Calculated properties

When Ca₃BN₃ in P4/mmm is calculated with r²SCAN+rVV10, the theoretical least direct gap is 0.83 eV.